First-principles data

| compound | space group | theory | remark | magnetization M [μB per atom] |
|---|---|---|---|---|
| CoLiMnO4 | No. 91 | r2SCAN+U | the magnetic order is undecided | 0.4 |